| Compound | Space group | Theory | Strongest infrared line wavenumber [cm^-1] | Integrated IR intensity (strongest peak) [km/mol] | Total IR intensity [km/mol] | Frequency of the highest polar LO mode [cm^-1] |
|---|---|---|---|---|---|---|
| monoclinic As2BaP | C2/m, monoclinic | r²SCAN+rVV10 and r²SCAN | 103 | 111 | 392 | 339 |
| sillimanite (Al2O5Si) | - | r2SCAN meta-GGA | 561 | 784 | 6204 | 1233 |
| monoclinic CaO6Ta2 | C2/m, monoclinic | r2SCAN meta-GGA | 559 | 2355 | 8886 | 890 |
| cubic NiSbTm | F-43m, cubic | r2SCAN meta-GGA | 182 | 304 | 347 | 197 |
| orthorhombic Cu4Ge3O12Si | Pmm2, orthorhombic | r²SCAN+rVV10 and HSE06 | 766 | 2031 | 10752 | 1054 |
| triclinic Al2MgSe3Te | P1, triclinic | r²SCAN+rVV10 and r²SCAN | 303 | 454 | 2305 | 393 |
| dipotassium rhodizonate (C3KO3) | - | r2SCAN meta-GGA | 1495 | 2803 | 5368 | 1636 |
| orthorhombic BaCaMnSe3 | Cmcm, orthorhombic | r²SCAN+rVV10 and HSE06 | 176 | 315 | 1182 | 265 |